{"compound": "LaTa2O6", "space_group": "C2/m", "system": "(40-3) surface", "method": "r2SCAN", "work function [eV]": 2.70}
{"compound": "Ni21Sb2P6", "space_group": "Fm-3m", "system": "(111) surface plane, nonmagnetic calculation", "method": "r2SCAN", "work function [eV]": 4.83}
{"compound": "Nb4ZnSi", "space_group": "P4/mcc", "system": "(112) surface plane", "method": "r2SCAN", "work function [eV]": 4.09}
{"compound": "B33 HfNi", "space_group": "Cmcm", "system": "(111) surface, no spin", "method": "r2SCAN", "work function [eV]": 4.06}